compound, case, theory, remark, "E_B(Mo 3d5/2) (E_F = 0, calibrated to one experimental line) [eV]", molybdenum 3d5/2 core-electron binding energy shift (ΔCEBE) from the same level in the substrate [eV]
(110) surface of molybdenum with a 2×1 superstructure of oxygen in threefold hollows at half-monolayer coverage, "Mo atom (in Cl4Mo; bonded to 4 Cl, and to 2 O of the surface) of reacted MoCl5 (split into Cl4Mo (on Mo and O) and Cl (on Mo)), surface concentration Γ = 0.89 nm⁻²", PBEsol ΔSCF on r²SCAN+rVV10 geometries, "its lab check passed, but had no case like this; other products may be lower; about the mean of a spin-split line; less sure for a transition metal in a compound", 228.71, 0.81